In the lab, TiCoSn (F-43m) shows a saturation moment per atom of 0.119 μB (C1_b half-Heusler). TiCoSn in F-43m was studied in DFT (PBE), where its magnetic moment equals 0.3 μB per atom.
Within DFT (PBE), AuCu4YS4 in C2/c is found to have a magnetic moment of 0.0 μB per atom.
LaKGeS4 in P2_1 was studied in DFT (r2SCAN), where its magnetic moment equals 0.0 μB per atom.
Within DFT (r2SCAN), NbTiSi in I4/mmm (remark: the magnetic order is undecided) is found to have a magnetic moment of 0.2 μB per atom.
Within r2SCAN+U, Ni2BO3F in Pna2_1 (remark: the magnetic order is undecided) is found to have a magnetic moment of 0.0 μB per atom.
SmRbO2 in R-3m was studied in DFT (PBE) (remark: 4f moments left out), where its magnetic moment equals 0.0 μB per atom.
Within r2SCAN+rVV10, HfBrCl in C2/m is found to have a magnetic moment of 0.0 μB per atom.
Within DFT (r2SCAN), V2AgCs2O7 in Imm2 is found to have a magnetic moment of 0.0 μB per atom.
Within DFT (r2SCAN), Fe5CuS8 in C2 is found to have a magnetic moment of 0.4 μB per atom.
Ru3YB2 in P6/mmm was studied in DFT (r2SCAN), where its magnetic moment equals 0.0 μB per atom.
cesium metaphosphate in Cmc2_1 was studied in DFT (PBE), where its magnetic moment equals 0.0 μB per atom.
Within DFT (r2SCAN), TiK2SiO5 in C2/m is found to have a magnetic moment of 0.0 μB per atom.
Ba2MgMoO6 in Fm-3m was studied in DFT (PBE), where its magnetic moment equals 0.0 μB per atom.
HfCa4N4 in P-1 was studied in DFT (PBE), where its magnetic moment equals 0.0 μB per atom.
aluminum tantalate in Cmmm was studied in DFT (PBE), where its magnetic moment equals 0.0 μB per atom.
Within r2SCAN+rVV10, BeZr2Hf3Sb3 in P6_3/mcm is found to have a magnetic moment of 0.0 μB per atom.